CH4/monolayer MoSe2, freestanding, coverage 0.66 per nm², intact by rev-vdW-DF2//r2SCAN+rVV10 (remark: not checked against measurements) -> adsorbate binding energy Eb (more negative = stronger binding) -0.11 eV
HfC (hafnium carbide) [Fm-3m], vacancy-mediated Y diffusion, on Hf's site, paired with a vacancy of Hf by optB86b-vdW on r2SCAN geometries (remark: not checked against measurements) -> solute–vacancy binding enthalpy at 0 K (positive when the pair is bound) 0.76 eV
4H-silicon carbide, substitutional Nb on the Si site, 4H polytype, charge 0, spin 1/2, on the quasi-cubic site of Si, about C1 symmetry, nucleus: Si with 4 C at 1.86 to 1.89 Å, 3.21 Å from the atom with the most spin by DD-PBE0 on HSE06 geometries (remark: not fully relaxed; the isotropic part lacks core polarization) -> isotropic part of the ²⁹Si hyperfine tensor -54.4 MHz, axial component b of the ²⁹Si hyperfine tensor (A∥ = a + 2b) -2.36 MHz
the gas-phase insertion RuF5 + SiF2 → Ru(SiF3)F4 by ωB97X-D3(BJ) (remark: a species has a lower, rearranged form) -> interatomic distance of the former Ru–F bond in the product 3.23 angstrom, Mayer bond order of the broken Ru-F bond in the product 0.00, new Ru–Si bond length in the product 2.39 angstrom, MBO of the newly formed Ru–Si bond in the product 0.87, new Si–F bond length in the product 1.56 angstrom, MBO of the newly formed Si–F bond in the product 1.25
cubic zinc-blende AlN with 12.5% of the cations substituted by Ga and 12.5% by Gd, stress-free, one quasi-random Al36Ga6Gd6N48 cell by DFT (LDA) (remark: not checked against measurements) -> a-axis lattice constant 4.466 angstrom
TiSi2 (titanium disilicide) [Fddd], Ar bound to the Si vacancy, Ar next to 5 Ti and 9 Si by RPBE on rescaled r2SCAN geometries (remark: not checked against measurements; the small cell strains the interstitial, raising its energy) -> vacancy trapping energy of interstitial argon neglecting zero-point energy (positive when trapping is favorable) 4.44 eV, Ar–vacancy binding energy (relative to interstitial Ar, positive for attraction, with r2SCAN ZPE correction) 4.44 eV
wurtzite gallium nitride [P63mc], P–Mn complex (P_{N}–Mn_{Ga}), charge 0, spin 2, about C3v symmetry, nucleus: Ga with 3 N at 1.93 to 1.94 Å and 1 P at 2.24 Å, 3.74 Å from the atom with the most spin, mean of 3 alike by DFT-HSE06 (remark: the isotropic part lacks core polarization) -> gallium-69 hyperfine parameter along the principal axis of weakest coupling 11.2 MHz, ⁶⁹Ga principal hyperfine coupling constant (second largest in magnitude) 11.3 MHz, ⁶⁹Ga principal hyperfine coupling constant (largest in magnitude) 14.7 MHz
zinc-blende boron nitride, substitutional Ti on the B site, in its lowest form at each charge by DFT-HSE06 (remark: not checked against measurements) -> (0/-) CTL above the VBM 5.42 eV, dε(0/-1)/dP, referenced to the VBM 7 meV/GPa, d[EC − ε(0/-1)]/dP -4 meV/GPa
initially bare MgO(100) with 0.7 × 10¹⁴ O cm⁻² replaced by S, 1.41 nm² cell by r2SCAN+rVV10 -> highest occupied energy level in the top half of the slab with respect to vacuum -5.48 eV, local LUMO energy in the slab's upper half (vacuum level as zero) -1.24 eV
wurtzite-type AlN with boron substituted on 8.33% and gadolinium on 8.33% of the cation sites, stress-free, one quasi-random Al40B4Gd4N48 cell, lowest unconstrained path found for polarization reversal in 48 formula units by HSE06 on r2SCAN+rVV10 geometries (remark: not checked against measurements) -> activation barrier for ferroelectric switching 72.1 meV per formula unit
amorphous In-Ga-Zn oxide (In:Ga:Zn = 5:1:6), O atom (bonded to 3 In and 1 Zn at 2.00 to 2.38 Å), defect-free, quenched sample 5 by LAK on r2SCAN geometries (remark: such values missed their lab check; a learned potential made the glass) -> C_Q(¹⁷O) -2.15 MHz
third transition state of the Si-O bond rupture mechanism in the wet etching of SiO2 by aqueous HF2⁻ (cluster model Si(OSiH3)F2-OSiH3), 6 further explicit waters, etchant at 1 mol/L, associative path; at this point: H transfer by B3LYP-D4/C-PCM -> internuclear distance of the scissile Si–O bond to the leaving group 1.837 angstrom, magnitude of the unstable-mode frequency 554 cm⁻¹